Simulation summary

Q: What does PET-OMat-S (machine-learned potential) give for trigonal GaAlPSb (space group P3m1)?
A: The mean atomic volume is 25.1 Å³ per atom.

Task: estimate the PBEsol result for Cr4ZnSiC2 (space group P-6m2) (+0.8% biaxial strain in the (0001) plane).
Answer: calculated energy band gap 0.00 eV